formula & space group & system & method & remark & result \\
\hline
Na4BaSrO4 & P-3m1 & (0001) surface & G₀W₀@r2SCAN, with the vacuum from r2SCAN & - & ionisation energy by G0W0 at the most stable face 4.16 eV; electron affinity by G0W0 -0.86 eV \\
Ba7SrTi8O24 & I4mm & (100) surface & band alignment in G0W0 (on r2SCAN's bands) & about 1.1 eV more on a face of like energy & ionisation energy by G0W0 at the most stable face 6.41 eV; electron affinity by G0W0 2.89 eV \\
ScGeH₃CO₃(0001) surface & #148 & - & band alignment in G0W0 (on r2SCAN's bands) & - & ionisation energy by G0W0 at the most stable face 7.77 eV; electron affinity by G0W0 at the most stable face 0.74 eV \\
Rb₂CaHfO₄(101̄) surface & #13 & - & band alignment in G0W0 (on r2SCAN's bands) & - & ionisation energy by G0W0 at the most stable face 5.28 eV; electron affinity by G0W0 -0.89 eV \\